Simulation summary

optB88-vdW//rev-vdW-DF2 gives the reaction CH2CH* + O* → CH2C* + OH* on Ru(10-15) (remark: not checked against measurements) a reaction energy (each species adsorbed separately) of -0.30 eV.
RPBE//rev-vdW-DF2 gives the reaction Mo(CH2CHCH2)4* + O* → Mo(CH2CHCH2)3(CH2CHCH)* + OH* on Mo(110) (remark: this method puts whole depositions too far uphill) a reaction energy (each species adsorbed separately) of -2.06 eV.
ωB97M-V//r2SCAN+rVV10 predicts that the reaction Ru(tmm)(CO)3 → Ru(tmm)(CO)2* + CO (Ru(tmm)(CO)3 = tricarbonyl(trimethylenemethane)ruthenium) at a full inhibitor layer of acetic acid (bound by AcOH + OH* → C2H3O2* + H2O; 3.4 per nm²) on amorphous SiO<sub>2</sub> surface bearing 4.1 OH groups per nm² (cell footprint 1.45 nm²) (remark: not checked against measurements; one patch of a glass that a learned potential made; the slab has a lower form) has a reaction energy (from the separated reactants to the adsorbed products) of 0.51 eV and a reaction energy (from the separated reactants to the separated products) of 0.81 eV.